r2SCAN ΔSCF gives a scandium–oxygen defect pair (Sc<sub>Si</sub>–O<sub>i</sub>) in 4H-SiC (4H polytype, charge -1, on the Si site with 4 C at 1.88 to 1.89 Å and the C site with 4 Si at 1.89 Å, atom: Sc with 1 O at 2.00 Å and 5 C at 2.12 to 2.90 Å, part of the defect) (remark: such values missed their lab check, which had only other elements) a Sc 2p binding energy minus that of scandium substituting for silicon in charge state -1 of -0.30 eV, an initial-state contribution to the Sc 2p core-level shift relative to substitutional Sc on the Si site in charge state -1 of -0.31 eV and a core-hole screening contribution to the Sc 2p binding-energy shift with respect to substitutional Sc_Si with charge -1 of 0.01 eV.